Calculated properties

When Ga2AlPAs2 in No. 44 is calculated with PET-OMAD-S (machine-learned potential) (remark: without LO-TO splitting), the top zone-centre optical mode is 412 cm-1.
We ran GGA-PBEsol on ordered In0.2Ga0.4Al0.4As in No. 160 (remark: without LO-TO splitting) and found that its top zone-centre optical mode is 365 cm-1.
When LiSc2Ga2 in P4/mbm is calculated with GGA-PBE (remark: without LO-TO splitting), the top zone-centre optical mode is 392 cm-1.
When AgCu2Al3 in No. 10 is calculated with EAM (force field) (remark: doubtful: it relaxed to a cell whose proportions differ from the given one's by over 8%; without LO-TO splitting), the top zone-centre optical mode is 294 cm-1.
We ran PET-MAD-S 1.6 (machine-learned potential) on La4BiSb in No. 107 (remark: without LO-TO splitting) and found that its top zone-centre optical mode is 117 cm-1.
We ran GGA-PBEsol on YNbN2S in No. 187 (remark: without LO-TO splitting) and found that its top zone-centre optical mode is 796 cm-1.
When TiMoCo in No. 46 is calculated with EAM (force field) (remark: without LO-TO splitting), the top zone-centre optical mode is 354 cm-1.
We ran PET-OMat-S (machine-learned potential) on PdNiIn3 in No. 156 (remark: without LO-TO splitting) and found that its top zone-centre optical mode is 194 cm-1.
We ran MACE-MPA-0 (machine-learned potential) on TaVWSi6 in I4mm (remark: without LO-TO splitting) and found that its top zone-centre optical mode is 391 cm-1.
We ran Stillinger-Weber (force field) on ordered CdS0.6Se0.2Te0.2 in No. 160 (remark: without LO-TO splitting) and found that its top zone-centre optical mode is 367 cm-1.
We ran EAM (force field) on Co2FeAl in P4/mmm (remark: without LO-TO splitting) and found that its top zone-centre optical mode is 320 cm-1.
When SrCdAlSi2 in P3m1 is calculated with GGA-PBE (remark: without LO-TO splitting), the top zone-centre optical mode is 310 cm-1.
When Sn3S2Se4 in C2/m is calculated with SevenNet-0+D3(BJ) (machine-learned potential) (remark: without LO-TO splitting), the top zone-centre optical mode is 253 cm-1.
When ordered Pd2Ge0.5Si0.5 in No. 12 is calculated with PET-OMAD-S (machine-learned potential) (remark: doubtful; without LO-TO splitting), the top zone-centre optical mode is 342 cm-1.
We ran PET-OMAD-S (machine-learned potential) on Li3PS2Se2 in No. 42 (remark: without LO-TO splitting) and found that its top zone-centre optical mode is 514 cm-1.
We ran GGA-PBEsol on HgZn5Te6 in No. 8 (remark: without LO-TO splitting) and found that its top zone-centre optical mode is 190 cm-1.
We ran PET-OMat-S (machine-learned potential) on NiIn4 in No. 68 (remark: without LO-TO splitting) and found that its top zone-centre optical mode is 180 cm-1.
We ran GGA-PBEsol on Nb5CN4 in I4/m (remark: without LO-TO splitting) and found that its top zone-centre optical mode is 676 cm-1.
When ordered CuIn0.5Al0.5O2 in No. 166 is calculated with SevenNet-0 (machine-learned potential) (remark: without LO-TO splitting), the top zone-centre optical mode is 741 cm-1.
When TiCoNi2Si2 in Pmc21 is calculated with PET-OMat-S (machine-learned potential) (remark: without LO-TO splitting), the top zone-centre optical mode is 454 cm-1.
We ran GGA-PBE on W4GaS8 in F-43m (remark: without LO-TO splitting) and found that its top zone-centre optical mode is 443 cm-1.
We ran GGA-PBEsol on Ag2NiSn in No. 129 (remark: without LO-TO splitting) and found that its top zone-centre optical mode is 202 cm-1.
When Cd2ZnSeTe2 in No. 44 is calculated with PET-OMat-S (machine-learned potential) (remark: without LO-TO splitting), the top zone-centre optical mode is 176 cm-1.
We ran MACE-MPA-0 (machine-learned potential) on CaZn2AsSb in No. 156 (remark: without LO-TO splitting) and found that its top zone-centre optical mode is 175 cm-1.
We ran r²SCAN on CoAuIn2Al2 in No. 166 (remark: without LO-TO splitting) and found that its top zone-centre optical mode is 344 cm-1.
We ran EAM (force field) on FeCoPt2 in No. 47 (remark: without LO-TO splitting) and found that its top zone-centre optical mode is 240 cm-1.
We ran MACE-MPA-0 (machine-learned potential) on ZnSiN2 in No. 160 (remark: without LO-TO splitting) and found that its top zone-centre optical mode is 967 cm-1.
When Mn2Fe3 in C2/m is calculated with MEAM (force field) (remark: without LO-TO splitting), the top zone-centre optical mode is 237 cm-1.
When AgCuIn4 in No. 97 is calculated with GGA-PBE (remark: without LO-TO splitting), the top zone-centre optical mode is 161 cm-1.
We ran GGA-PBEsol on ordered In0.8Al0.2P0.4As0.6 in No. 119 (remark: without LO-TO splitting) and found that its top zone-centre optical mode is 351 cm-1.
We ran PET-MAD-S 1.6 (machine-learned potential) on W2MoSi6 in No. 21 (remark: without LO-TO splitting) and found that its top zone-centre optical mode is 424 cm-1.
When Cd3SSeTe in No. 44 is calculated with PET-OMAD-S (machine-learned potential) (remark: without LO-TO splitting), the top zone-centre optical mode is 246 cm-1.